First-principles data

LDA run on w-BN finished: shear modulus (Hill average) = 405.3 GPa, Young's modulus (Hill average) = 905.4 GPa; vs measured: BN (cubic (c-BN), F-43m): shear modulus = 405 GPa; BN (hexagonal, P63/mmc): Young's modulus = 84 GPa (ceramic, hot-pressed, parallel direction)
LDA run on cubic Mg2Ge, 1.5 GPa (remark: doubtful: the gap is so narrow that the bands may be inverted) finished: hole mass (harmonic mean over directions) = 0.174 m_e; vs measured: Mg2Ge (Fm-3m) at ambient pressure: hole mass = 0.31 m_e
PBE run on W3Nb2 (Fmmm) finished: formation energy = -0.05 eV per atom
MACE-MPA-0 (machine-learned potential) run on AuNi2Ti (Fm-3m) (remark: doubtful: the cell is unstable against strain in DFT) finished: elastic constant C11 = 145.0 GPa, elastic constant C12 = 178.5 GPa, elastic constant C44 = 66.84 GPa
SevenNet-0 (machine-learned potential) run on CuGaO2 (R3m) finished: lowest optical phonon at the zone centre (negative if imaginary) = 65.98 cm⁻¹
PBE run on TaAlSr2O6 (P4/mmm), +1.5% biaxial strain in (001), no Poisson relaxation (remark: doubtful) finished: electron effective mass = 0.44 electron masses
PBE run on CrMoO4 (Cmmm) (remark: doubtful: the cell's symmetry or starting geometry may have kept it from a lower structure) finished: density of states within about 0.4 eV of the Fermi level = 0.290 states/eV per atom, largest spin moment on one atom = 2.155 μB
PBE run on NbTa2Ge6 (C222) finished: density of states within about 0.2 eV of the Fermi level = 0.399 states/eV per atom
PBEsol run on ordered Zr0.5Hf0.5O2 (Pnc2) finished: density = 7.562 g/cm³, mean distance to the nearest neighbour = 2.037 Å, lattice constant a = 5.205 Å, lattice constant b = 4.941 Å, lattice constant c = 5.698 Å, mean distance from the Hf site to its 4 nearest neighbours = 2.053 Å
PBEsol+D3 run on Sn2SSe3 (C2/m), +2% biaxial strain in the (100) plane (remark: doubtful: the gap is so narrow that the bands may be inverted) finished: electron effective mass = 0.07 electron masses
RPBE run on SnO, freestanding sheet, uniaxial strain εyy = +0.8%, y in-plane and ⊥ shortest lattice vector finished: electron affinity = 2.30 eV
LAK run on ZrO2 (C2/m) (remark: doubtful: it includes the strain energy of another functional's geometry) finished: formation energy = -3.76 eV per atom; vs measured: ZrO2 (baddeleyite, P21/c): formation enthalpy = -1100.6 kJ/mol (298 K)
PET-OMat-S+D3(BJ) (machine-learned potential) run on Ga2In2SSe3 (P3m1) finished: bulk modulus = 31 GPa
SevenNet-l3i5 (machine-learned potential) run on AlPtRuTi (P4mm) finished: lowest optical phonon at the zone centre (negative if imaginary) = 86.67 cm⁻¹
PBE run on W2TiVO8 (Immm), -2.4% biaxial strain in the (001) plane (remark: not the ground state) finished: lattice constant a = 5.622 Å, lattice constant b = 6.487 Å, lattice constant c = 6.913 Å, density = 7.831 g/cm³, mean distance to the nearest neighbour = 1.945 Å, shortest distance from V to its first shell of neighbours = 1.933 Å
r2SCAN run on SnIn3Cu2 (Amm2), 1.5 GPa finished: density of states within about 0.2 eV of the Fermi level = 0.354 states/eV per atom